Calculated properties

We ran DFT-HSE06 on an O vacancy with one H inside, in amorphous SnZnO (cation ratio Sn:Zn = 1:2) (remark: a learned potential made the glass; not checked against measurements) and found that its spread (1σ) over sites in the reaction energy per H of H2 gas filling the vacancy, with charge 0 empty and +1 filled and the Fermi energy at the CBM is 0.28 eV and its spread (1σ) over sites in the reaction energy per H of H2 gas filling the vacancy, with charge +2 empty and +1 filled and the Fermi energy at the CBM is 0.44 eV.